{"compound": "reaction Ru(Me-amd)2(CO)2* → Ru(CH3NC(CH3)NCH2)(Me-amd)(CO)2* + H* on Ru(10-11)", "system": "Me-amd: N,N'-dimethylacetamidinate", "method": "RPBE//rev-vdW-DF2", "activation barrier from the adsorbed reactant [eV]": 0.69, "energy of the transition state relative to the gas-phase reactant [eV]": -0.61}
{"compound": "the reaction cyclo[C(C)CCHCHCHCH]* → CCHCHCHCHCC* on Mo(110)", "method": "rev-vdW-DF2", "remark": "this method missed its lab check", "activation barrier from the adsorbed reactant [eV]": 0.92}
{"compound": "the reaction SiHF* → SiH* + F* on Ir(111)", "method": "rev-vdW-DF2", "remark": "this method missed its lab check", "activation barrier from the adsorbed reactant [eV]": 1.14}
{"compound": "splitting of Rh(CO)₄* into Rh(CO)₃* and CO* on the (111) face of rhodium with preadsorbed oxygen at 4.0 × 10¹⁴ cm⁻²", "system": "surface cell area 1.01 nm²", "method": "rev-vdW-DF2", "remark": "this method missed its lab check on clean surfaces' barriers; a ligand is bound by another atom than usual; the layer rearranges into a higher form than its reference, and a lower one may exist; the search may have missed a lower arrangement of the layer", "activation barrier from the adsorbed reactant [eV]": 0.15}
{"compound": "dissociation of adsorbed AlH(CH₂CHCH₂) into adsorbed Al(CH₂CHCH₂) and H on the Al/Co-terminated CoAl(110) surface", "method": "RPBE//rev-vdW-DF2", "activation barrier from the adsorbed reactant [eV]": 0.04}
{"compound": "the reaction Ti(CH3CH(CH3)OH)(CH3CH(CH3)O)3(NH)* → Ti(CH3CH(CH3)O)3(NH)* + CH3CH(CH3)OH* on N/Ti-terminated TiN(100)", "method": "optB88-vdW//rev-vdW-DF2", "remark": "the same calculation in rev-vdW-DF2 missed its lab check", "activation barrier from the adsorbed reactant [eV]": 0.42}
{"compound": "the reaction IrCp(CO)2* → Ir(CO)2* + (Cp)* on Al/Ir-terminated IrAl(110)", "method": "optB88-vdW//rev-vdW-DF2", "remark": "the same calculation in rev-vdW-DF2 missed its lab check; DFT didn't follow the whole path", "activation barrier from the adsorbed reactant [eV]": 0.45, "energy of the transition state relative to the gas-phase reactant [eV]": -2.31}